First-principles data

PbBi2Te3Se in Pm | MACE-MPA-0 (machine-learned potential) (remark: doubtful: it includes the strain energy of another functional's geometry) | energy of mixing from PbBi2Te4 and PbBi2Se4 in the R-3m structure: 6.978 meV/atom
PbBi2Te2Se2 in P2/m | rev-vdW-DF2 | energy of mixing from PbBi2Te4 and PbBi2Se4 in the R-3m structure: 21.90 meV/atom